Ga1 In3 O6 (R32), biaxial ε∥ = +1.5%, (10-10) plane; PBEsol (remark: doubtful); harmonic average of the effective mass of holes over crystal directions 1.669 m0